Q: What does r²SCAN+SOC give for LaSc<sub>2</sub>In<sub>3</sub> (space group P4/mmm)?
A: The volume is 25 Å³ per atom.

Q: What does DFT-PBEsol give for a neutral Ti monovacancy (V<sub>Ti</sub>) (next to 2 C and 1 N) in Ti<sub>8</sub>C<sub>3</sub>N<sub>2</sub> (space group C2/m) (26-atom supercell, elemental reference states)?
A: The defect formation energy is 4.3 eV.

Task: estimate the PET-MAD-S 1.6 (machine-learned potential) result for Ca substituting for La in La2Ru2CGe2 (space group C2/m) (1 in 8).
Answer: substitution energy 0.5 eV

Task: estimate the DFT-r2SCAN result for a (10-10)-oriented TiCu<sub>2</sub>Al surface (space group P6<sub>3</sub>/mmc) (3.5 Å slab).
Answer: work function 3.8 eV

Q: What does sX-LDA give for TlO4Br (space group Pnma)?
A: The computed smallest direct gap is 4.650 eV.

Q: What does DFT-PBEsol give for CaHfV<sub>2</sub>O<sub>8</sub> (space group I-4m2)?
A: The elastic constant C33 is 349.8 GPa, the elastic constant C44 is 46.27 GPa, the Poisson's ratio (Hill average) is 0.333, the longitudinal speed of sound in a polycrystal is 6.699 km/s, the transverse speed of sound in a polycrystal is 3.353 km/s and the elastic Debye temperature is 484.6 K.

Task: estimate the DFT-PBEsol result for a neutral Ga-on-As antisite (site 1 of 3) in Ga6NP2As3 (space group C2) (36-atom cell, from the pure elements).
Answer: defect formation energy 1.9 eV

Q: What does DFT-r2SCAN give for Zn substituting for Cu (11-fold site) in BaCu8P4 (space group P-1) (1 in 16)?
A: The lattice constant a is 3.856 Å, the lattice constant b is 7.428 Å, the lattice constant c is 7.460 Å, the mean distance from the doped site to its 11 nearest neighbours is 2.612 Å and the change in volume per atom is 0.964 %.

Task: estimate the PET-OMAD-S (machine-learned potential) result for VRh<sub>8</sub> (space group I4/mmm).
Answer: lowest optical phonon at the zone centre (negative if imaginary) 140.0 cm⁻¹

Q: What does mBEEF give for Ti2NbPd8 (space group C2/m) (remark: doubtful: it includes the strain energy of another functional's geometry)?
A: The energy of formation is -0.6 eV per atom.

Task: estimate the SOGGA result for a neutral Hf vacancy (16-fold site) in Hf2RuSi2 (space group C2/m) (30-atom cell, from the pure elements) (remark: doubtful: it includes the strain energy of another functional's geometry).
Answer: defect formation energy 4.4 eV

Task: estimate the HISS result for a (001)-oriented AmI<sub>2</sub> surface (space group P2<sub>1</sub>/c) (7.6 Å slab).
Answer: electron affinity 3.7 eV

Task: estimate the TM result for Y<sub>8</sub>ZnTe<sub>4</sub>Se<sub>3</sub> (space group R-3m).
Answer: density of states within about 0.4 eV of the Fermi level 0.454 states/eV per atom

Task: estimate the DFT-PBEsol result for a (101)-oriented slab of TiAg (about 14 Å thick, with cadmium in place of the outermost silver).
Answer: mean distance to the nearest neighbour 2.799 Å, height between the outermost atoms 12.97 Å and distance from a replaced site to the nearest atom of the rest of the film 2.880 Å

Task: estimate the DFT-PBEsol result for BaTiPt (space group P4/nmm).
Answer: lowest optical phonon at the zone centre (negative if imaginary) 59.52 cm⁻¹

Q: What does DFT-PBEsol give for YSiGeTaO<sub>8</sub> (space group I-4m2)?
A: The mean electron mass is 1.64 electron masses.

Q: What does rev-vdW-DF2 give for SbP3S6 (space group Pmc21)?
A: The hole mass (harmonic mean over directions) is 1.476 m_e.

Task: estimate the DFT (LDA) result for a neutral interstitial H atom (H<sub>i</sub>) in Sn<sub>3</sub>GeSi<sub>10</sub> (space group Cm) (simulation box of 42 atoms).
Answer: density of states within about 0.4 eV of the Fermi level 0.088 states/eV per atom

Task: estimate the HSE06+D3(BJ) result for I substituting for Se (site 4 of 7) in Hf3Ta2S3Se7 (space group P3m1) (1 in 21).
Answer: substitution energy 0.5 eV

Q: What does DFT-HSE06 give for a (110)-oriented CsSnS<sub>3</sub> surface (space group P-1) (10.8 Å slab)?
A: The mean distance to the nearest neighbour is 2.565 Å, the distance between the film's outermost nuclei is 9.939 Å and the shortest distance between two atoms is 2.088 Å.

Q: What does AM05 give for substitutional In on the Ca site (In<sub>Ca</sub>) (site 1 of 3) in Ca<sub>5</sub>MgS<sub>6</sub> (space group C2/m) (doped with 20% indium) (remark: doubtful)?
A: The net spin moment of the cell is 0.200 μB and the largest spin moment on one atom is 0.074 μB.

Q: What does rMS-RPBEl give for substitutional Sb on the Bi site (Sb<sub>Bi</sub>) in Ga<sub>3</sub>Bi (space group P6<sub>3</sub>/mmc) (substitution level 1/6) (remark: doubtful: it includes the strain energy of another functional's geometry)?
A: The substitution energy is -0.2 eV.

Q: What does r²SCAN+D3(BJ) give for substitutional Y on the vanadium site (Y<sub>V</sub>) in ilmenite-type CuVO<sub>3</sub> (space group R-3) (substitution level 1/8)?
A: The net spin moment of the cell is 2 μB and the largest spin moment on one atom is 0.412 μB.

Q: What does DFT-HSE06 give for Ge substituting for As (site 2 of 3) in Al7As5Sb2 (space group Imm2) (20% Ge) (remark: doubtful)?
A: The computed widest gap near the Fermi level is 0.518 eV.

Task: estimate the DFT-PBEsol result for neutral antisite Mg on the Hf sublattice (Mg<sub>Hf</sub>) in MgY<sub>2</sub>HfO<sub>6</sub> (space group R3) (simulation box of 40 atoms).
Answer: net spin moment of the cell 2 μB and largest spin moment on one atom 0.196 μB

Task: estimate the DFT-r2SCAN result for substitutional Mn on the Si site (Mn<sub>Si</sub>) in C40 CrSi<sub>2</sub> (substitution level 1/18).
Answer: lattice constant a 4.398 Å, lattice constant c 6.294 Å, mean distance from the doped site to its 10 nearest neighbours 2.518 Å and change in volume per atom 1.059 %

Task: estimate the r²SCAN-L result for Cd substituting for Si in Pt2Si (space group I4/mmm) (1 in 8) (remark: doubtful: the cell's symmetry or starting geometry may have kept it from a lower structure).
Answer: density of states within about 0.4 eV of the Fermi level 0.371 states/eV per atom

Task: estimate the r²SCAN+D3(BJ) result for a neutral O monovacancy (v<sub>O</sub>) (site 2 of 2) in Ca<sub>5</sub>VO<sub>6</sub> (space group C2/m) (simulation box of 36 atoms) (remark: not the ground state).
Answer: net spin moment of the cell 9 μB and largest spin moment on one atom 2.494 μB

Task: estimate the DFT-r2SCAN result for a (10-10)-oriented HfCrP surface (space group P-62m) (22.7 Å slab) (remark: doubtful: it includes the strain energy of another functional's geometry).
Answer: surface energy 2.1 J/m²

Task: estimate the r²SCAN+rVV10 result for a neutral Br monovacancy (V<sub>Br</sub>) in Cs<sub>2</sub>InCrBr<sub>6</sub> (space group Fm-3m) (simulation box of 30 atoms) (remark: not the ground state).
Answer: net spin moment of the cell 10 μB and largest spin moment on one atom 3.668 μB

Task: estimate the DFT-r2SCAN result for a (010)-oriented Ca<sub>2</sub>AlSi surface (space group Amm2) (19.9 Å slab).
Answer: density of states within about 0.2 eV of the Fermi level 0.372 states/eV per atom

Task: estimate the DFT-HSE06 result for WReSn (space group I4/mmm).
Answer: computed band gap 0.0 eV